Simulation summary

formula	space group	theory	total magnetic moment per atom [μB/atom]
Mn$_{2}$Co$_{4}$GeSb	#166	LDA	1.3